- Si2N2O in Cmc21, vacancy of O next to interstitial H: HSE06 binding energy of the complex (Fermi level at the conduction band minimum, positive = bound) -0.10 eV
- monoclinic hafnia, Ba dopant on a Hf site paired with a N dopant on an O site (BaHf–NO): PBE0 binding energy of the complex (Ba_Hf⁻² + N_O⁺¹ -> (Ba_Hf-N_O)⁻¹, positive = bound) 2.10 eV, binding energy of the complex (Ba_Hf⁻² + N_O⁻¹ -> (Ba_Hf-N_O)⁻³, positive = bound) -0.88 eV
- rutile tin dioxide, Zn dopant on a Sn site paired with a Zn dopant on a Sn site (ZnSn–ZnSn): r2SCAN (remark: Zn_Sn–Zn_Sn(-4) may not be converged) binding energy of the complex (Zn_Sn⁻² + Zn_Sn⁻² -> (Zn_Sn-Zn_Sn)⁻⁴, positive = bound) -1.51 eV
- diamond cubic Si in Fd-3m, P on Si's site next to interstitial O: r2SCAN binding energy of the complex (P_Si⁺¹ + Oᵢ⁰ -> (P_Si-Oᵢ)⁺¹, positive = bound) 0.23 eV